monoclinic HfO₂(1̄11) hydroxylated to 2.3 OH/nm² at terminal sites and 2.3 OH/nm² at bridging sites, reaction O-H* + RuO4 → O-RuO3(OH)*, surface cell area 1.31 nm², p = 10 Pa / transition-state theory on r²SCAN+rVV10 (remark: this method missed its lab check on sticking probabilities; a lower path may exist; the adsorbed and transition states count from slightly different forms of the surface; the reference surface relaxed to a lower form; the surface rearranged as it relaxed) / Arrhenius activation energy E_a with the adsorbed state as initial state, T = 250 °C 1.10 eV / base-10 logarithm of the Arrhenius A factor for reaction from the adsorbed precursor state in s⁻¹ at 250 °C 13.1 / log10 of the rate constant from the adsorbed state in s⁻¹ at 250 °C 2.5 / lg(r_f / s⁻¹) per site, reverse reaction excluded, T = 250 °C 2.2